Computed values

* orthorhombic Ti3ZnN in Cmcm: DFT (r2SCAN) V/N 13.5 Å3/atom
* tetragonal CuInS2 (101) with a hexagonal SrP (10-10) overlayer: r2SCAN+rVV10 work of separation 1.32 J/m^2, smallest cross-interface atomic separation 2.63 angstrom, interface dipole potential -2.32 eV
* I4/mmm Ba4Sb2O(101) on P3221 SiO2(10-10): r2SCAN+rVV10 smallest cross-interface atomic separation 1.59 angstrom
* a-SiO2/a-HfO2 (oxide layer: 50% Sc + 50% Zr): DFT (r2SCAN) (remark: a learned potential made the glass) V_th shift -0.010 V, added thickness 2.40 angstrom, energy per cation relative to the crystalline oxide 0.339 eV
* tetragonal SrNi4Sn2 in I4/mcm: DFT-PBEsol shear elastic modulus 38 GPa, Young's modulus E 104 GPa
* F-43m ZnSe(111)A on P-3m1 SrZn2P2(0001): r2SCAN+rVV10 with HSE06 band edges valence-band offset (ZnSe minus SrZn2P2) -0.672 eV, conduction-band offset (ZnSe minus SrZn2P2) 0.224 eV
* P63/mmc VP(10-10) on P-4m2 AlGaAs2(100) [zincblende (110)]: r2SCAN+rVV10 (remark: this method failed a lab check: work of separation) work of separation 1.14 J/m^2
* In0.375Ga0.625As0.5Sb0.5/GaSb heterostructure (substrate: GaSb(001)): HSE06+SOC conduction-band offset (GaSb minus In0.375Ga0.625As0.5Sb0.5) 0.513 eV, valence-band offset (In0.375Ga0.625As0.5Sb0.5 minus GaSb) -0.177 eV, calculated energy gap of In0.375Ga0.625As0.5Sb0.5 0.253 eV, calculated energy gap of GaSb 0.589 eV
* orthorhombic Li2Tl in Cmcm: DFT (r2SCAN) bulk modulus K 28 GPa
* tetragonal BaTiO3 (110) with an orthorhombic InI (001) overlayer, fit 2: r2SCAN+rVV10 work of separation 0.608 J/m^2, smallest cross-interface atomic separation 2.16 angstrom, interface dipole potential 0.605 eV
* Bi2Te2S on ZrNCl: r2SCAN+rVV10 interlayer binding energy per unit area 12.4 meV Å⁻², interlayer distance 3.56 angstrom, interface dipole energy 0.0739 eV
* SiO2 (001) (α-cristobalite type) with a Pt (111) overlayer: r2SCAN+rVV10 interfacial distance 1.66 angstrom
* orthorhombic BaH2 (001) covered by orthorhombic SnS (100): r2SCAN+rVV10 with HSE06 band edges valence-band offset (SnS minus BaH2) 1.58 eV, conduction-band offset (SnS minus BaH2) -1.08 eV
* tetragonal ordered Hf0.5Zr0.5N in P4/mmm, (210) slab: DFT-PBEsol γ_surf 2.18 J/m^2
* Ge0.21875Si0.78125/Sn0.09375Si0.90625 heterostructure (substrate: Si0.25Ge0.75(001)): HSE06+SOC calculated energy gap of Ge0.21875Si0.78125 0.705 eV
* tetragonal Hf3Te2 (001) with a fcc Cu (100) overlayer: r2SCAN+rVV10 work of separation 1.08 J/m^2, smallest cross-interface atomic separation 2.72 angstrom, ΔΦ (Cu relative to Hf3Te2) 0.476 eV
* F-43m InSb(110) on I-42d CuInSe2(110): r2SCAN+rVV10 with HSE06 band edges valence-band offset (InSb minus CuInSe2) 0.620 eV
* pyrite-type RuSe2 (100) with a tetragonal FeGa3 (001) overlayer: r2SCAN+rVV10 work of separation 1.94 J/m^2, smallest cross-interface atomic separation 2.33 angstrom, interface dipole potential -0.977 eV
* rhombohedral SrNiF6 (11-20) with a cubic GeTe (100) overlayer: r2SCAN+rVV10 work of separation 1.21 J/m^2, smallest cross-interface atomic separation 1.81 angstrom, interface dipole potential -2.83 eV
* 2D heterostructure W0.5Mo0.5Se2/PtSeTe: r2SCAN+rVV10 with HSE06 band edges conduction-band offset (W0.5Mo0.5Se2 minus PtSeTe) 0.0889 eV
* Fm-3m Al(111) on Pnma AlO2H(100), fit 2: r2SCAN+rVV10 with HSE06 band edges (remark: this method failed a lab check: a barrier's change between two metals on one substrate) n-type SBH 3.32 eV, p-type SBH 4.53 eV
* tetragonal Fe5SiB2 in I4/mcm: DFT (r2SCAN) formation energy per atom -0.27 eV/atom
* sillenite Bi12GeO20 (100) with a monoclinic Nb2Se3 (10-1) overlayer: r2SCAN+rVV10 (remark: this method failed a lab check: work of separation) work of separation 0.616 J/m^2
* AlP0.1875As0.8125/Al0.5625Ga0.4375As0.8125P0.1875 heterostructure (substrate: In0.125Ga0.875As(001)): HSE06+SOC conduction-band offset (Al0.5625Ga0.4375As0.8125P0.1875 minus AlP0.1875As0.8125) 0.202 eV, valence-band offset (AlP0.1875As0.8125 minus Al0.5625Ga0.4375As0.8125P0.1875) -0.260 eV, calculated energy gap of AlP0.1875As0.8125 1.88 eV, calculated energy gap of Al0.5625Ga0.4375As0.8125P0.1875 1.82 eV
* TiN(001) on VC(001) (rock salt structure): r2SCAN+rVV10 work of separation 1.49 J/m^2, work of adhesion (capped at twice the metal surface energy) 1.49 J/m^2, contact angle 99.6 degrees, interfacial distance 2.48 angstrom
* CrB-type NiB (010) with a cubic Nb3Sn (110) overlayer: r2SCAN+rVV10 work of separation 3.86 J/m^2, smallest cross-interface atomic separation 2.29 angstrom, ΔΦ (Nb3Sn relative to NiB) -1.43 eV
* Im-3m Na(110) on I41md NbAs(103), fit 2: r2SCAN+rVV10 work of separation 1.17 J/m^2, smallest cross-interface atomic separation 2.88 angstrom, ΔΦ (Na relative to NbAs) -2.00 eV
* KBiF4 in P4/mmm: DFT (r2SCAN) bulk modulus K 63 GPa
* cubic LaP (100) covered by hexagonal CdSe (10-10): r2SCAN+rVV10 with HSE06 band edges valence-band offset (CdSe minus LaP) -0.969 eV, conduction-band offset (CdSe minus LaP) 0.414 eV
* monoclinic Sc2Si2O7 (110) with a hexagonal Co (10-10) overlayer: r2SCAN+rVV10 (remark: this method failed a lab check: work of separation) work of separation 1.04 J/m^2
* a-SiO2/a-HfO2 (oxide layer: 75% Ba + 25% Nd): DFT (r2SCAN) (remark: a learned potential made the glass) V_th shift -1.10 V, added thickness 3.04 angstrom, energy per cation relative to the crystalline oxide -1.17 eV
* ZrO2 (111) (baddeleyite type) with a Sn (100) overlayer: r2SCAN+rVV10 with HSE06 band edges n-type SBH 1.23 eV